Computed values

MgO [Pm-3m], at 4 GPa | r²SCAN | average electron effective mass 0.32 m_0
Hg3Bi2S2Cl8 [C2/m] | rev-vdW-DF2 | average electron effective mass 1.53 m_0
Sr4As2ClBr [P-1] | r²SCAN | average electron effective mass 0.40 m_0
CS2 [P4_2/mnm], at 1.5 gigapascals | TASK (remark: doubtful) | average electron effective mass 1.30 m_0
Rb2NbSeCl5 [I4mm] | GGA-PBEsol (remark: doubtful) | average electron effective mass 1.72 m_0
ZrMoWO8 [Cm], -0.75% strain applied along the [010] axis | GGA-PBEsol | average electron effective mass 0.84 m_0
zircon-type LuVO4, -1% strain applied along the [110] axis | GGA-PBEsol | average electron effective mass 1.09 m_0
vacancy-ordered double perovskite Rb2SeBr6 [Fm-3m] | TASK | average electron effective mass 0.58 m_0